When Cs₃CdBr₅ (I4/mcm) is calculated with r2SCAN and r2SCAN+rVV10, the highest polar longitudinal frequency is 206 cm-1.

We ran r2SCAN+rVV10 and HSE06 on CH5MnO4P (Pnma) and found that its highest polar longitudinal frequency is 3632 cm-1.

We ran r2SCAN and r2SCAN+rVV10 on Ba₂AuP (Fm3̄m) and found that its highest polar longitudinal frequency is 213 cm-1.

When KBS2 (R-3c) is calculated with r2SCAN, the highest polar longitudinal frequency is 930 cm-1.

We ran r2SCAN on KNaGeO₃ (Pna2₁) and found that its highest polar longitudinal frequency is 868 cm-1.

We ran r2SCAN and r2SCAN+rVV10 on sylvite (potassium chloride) and found that its highest polar longitudinal frequency is 218 cm-1. In experiments on it, the zone-centre LO phonon is 214 cm⁻¹ (infrared reflectivity oscillator fit).

We ran r2SCAN and r2SCAN+rVV10 on Pb₂Ti₃O₈ (C2/m) and found that its highest polar longitudinal frequency is 713 cm-1.

When K3NaFeCl6 (C2/c) is calculated with r2SCAN+U+rVV10 and HSE06, the highest polar longitudinal frequency is 266 cm-1.

We ran r2SCAN+U+rVV10 and HSE06 on Cs₄Bi₂MnCl₁₂ (R3̄m) and found that its highest polar longitudinal frequency is 295 cm-1.

We ran r2SCAN on Bi2Ti4O11 (C2/c) and found that its highest polar longitudinal frequency is 957 cm-1.

We ran r2SCAN on calcium scandate (Fd3̄m) and found that its highest polar longitudinal frequency is 672 cm-1.

We ran r2SCAN+U and HSE06 on CsCrV2O7 (P2/c) and found that its highest polar longitudinal frequency is 1037 cm-1.

When yttrium oxyfluoride (Pnma) is calculated with r2SCAN, the highest polar longitudinal frequency is 591 cm-1.

When Zn(NO₃)₂·2H₂O (P2₁/c) is calculated with r2SCAN and r2SCAN+rVV10, the highest polar longitudinal frequency is 3639 cm-1.

We ran r2SCAN and HSE06 on Gd₅Y₃O₁₂ (I2₁2₁2₁) and found that its highest polar longitudinal frequency is 608 cm-1.

We ran r2SCAN on orthorhombic dicalcium silicide and found that its highest polar longitudinal frequency is 303 cm-1.